formula; case; theory; remark; solute segregation energy from the preferred site in bulk rhodium (negative for binding) [eV]
Cl GB diffusion in fcc Rh (along the Σ7 (321)[-111] symmetric tilt GB); -; r²SCAN; this method missed its lab check; -1.60
Al diffusion along the coincidence interface of Rh(111) with O-terminated α-quartz SiO2(0001); matched at 13:4 surface cells, rotated by 13.9°, SiO2 strained by -1.5% and -1.5%; RPBE; "the same calculation in r2SCAN missed its lab check; an idealized interface; metastable, as the host can rebuild around the defect"; -2.56
W diffusion along the coincident-site Rh(111)/TaN(0001) heterointerface (Ta-terminated, WC-type TaN); coincidence-site match of 16:13 surface cells, θ = 13.9°, TaN strain 1.5%, 1.5%; r²SCAN; "this method missed its lab check; an idealized interface; metastable, as the host can rebuild around the defect"; 0.22
Zn diffusion along the coincidence interface of Rh(111) with Ti-terminated TiN(111); matched at 16:13 surface cells, rotated by 13.9°, TiN strained by -0.4% and -0.4%; r²SCAN; "this method missed its lab check; an idealized interface; metastable, as the host can rebuild around the defect"; -0.15